Calculated properties

DFT (PBEsol) predicts that Hf2GaAl (Fm-3m) has a calculated electronic band gap of 0.00 eV. r2SCAN meta-GGA predicts that gamma-Sn3N4 has a mass per unit volume of 7.419 g/cm³, a mean nearest-neighbour distance of 2.121 angstrom and a mean first-shell distance at the Sn site of 2.160 angstrom. Experimentally, it has a density of 7.42 g/cm³ (γ, spinel). r2SCAN+D4 predicts that w-BN (+3.38% shear strain between [1-100] and [11-20]) has a strain-induced change in total energy of 8.891 meV atom⁻¹ and a σ_shear of 14.37 GPa. DFT (PBEsol) predicts that Heusler TiCo2Al (Fm-3m) (+1% uniaxial strain along [110]) has a calculated electronic band gap of 0.00 eV. PET-OMat-S (machine-learned potential) predicts that LaYCo (Immm) (remark: without LO-TO splitting) has a highest phonon wavenumber at q = 0 (without LO–TO splitting) of 174 cm^-1. MACE-MPA-0+D3(BJ) (machine-learned potential) predicts that BaS2 (Immm) (+1.2% biaxial strain in the (010) plane) has a minimum optical phonon frequency ω_min at the Γ point (imaginary modes negative) of 83.78 cm^-1. AM05 predicts that Sc2Mn3Ir (R-3m) (remark: doubtful) has a magnetic moment per atom of 0.16 μ_B/atom. HSE06+D3 gives alpha-CO (P2_13) (at 1 GPa) a volume of 18.6 Å^3/atom. r2SCAN meta-GGA predicts that Pb2Sn2SeTe3 (R3m) (+1% biaxial strain in the (0001) plane, other dimensions held) has a minimum optical phonon frequency ω_min at the Γ point (imaginary modes negative) of -36.66 cm^-1. LAK predicts that Al8N5P3 (P3m1) has a density of states within about 0.4 eV of the Fermi energy of 0.031 states/eV per atom. DFT (PBEsol) predicts that HgZn4Te5 (I-4m2) (+2.4% shear strain between [100] and [001]) has a minimum optical phonon frequency ω_min at the Γ point (imaginary modes negative) of 25.00 cm^-1. MACE-MPA-0 (machine-learned potential) gives Lu2AsBi (R-3m) a bulk modulus B of 65 GPa. MS2 predicts that Ba2Cu2STe2 (C2/m) has a calculated electronic band gap of 0.94 eV. r2SCAN meta-GGA predicts that Mg4TaNbN6 (C2) (remark: doubtful: the cell and its end members may not have kept one structure) has an energy of mixing ΔE_mix (reference states: Mg2TaN3 and Mg2NbN3, both in space group C2/m) of 0.268 meV atom⁻¹. MACE-MPA-0 (machine-learned potential) gives Ba3Ca (Pm-3m) a volume of 57.9 Å^3/atom. r2SCAN meta-GGA predicts that ZnIn2S2Te2 (P1) has a mass per unit volume of 4.992 g/cm³, a mean nearest-neighbour distance of 2.484 angstrom, a lattice parameter a of 5.716 angstrom, a length of lattice vector b of 5.979 angstrom, a lattice parameter c of 7.169 angstrom and a mean nearest-neighbour (NN) distance of tellurium for a coordination number of 3 of 2.751 angstrom.